At the DFT-HSE06 level, Al2 As1 Ga2 In2 N3 P2 (P1) (remark: doubtful: it includes the strain energy of another functional's geometry) shows an energy relative to the composition-weighted average of Ga4Al2N3AsP2 and In4Al2N3AsP2 in their R3 forms of -57.56 meV per atom.